Simulation summary

Calculations on a (110) surface slab of Zn₂ZrMg (roughly 12 Å in thickness, outermost Mg sites occupied by Li) with GGA-PBEsol yield a density of states within about 0.2 eV of the Fermi energy of 0.619 states/eV per atom.
Calculations on the (110) surface of Hf₅Te₄ (space group I4/m, #87) (15.0-Å-thick slab) with r2SCAN+rVV10 yield a calculated bandgap of 0.0 eV.